## monoclinic In₆AsSb₅ [Pm]
DFT-PBEsol results
unit cell dimension a: 7.898 Å
b: 4.564 Å
c lattice constant: 11.17 Å
ρ: 5.662 g/cm³
mean NN distance: 2.760 Å
lattice parameter β (conventional cell): 90.06 °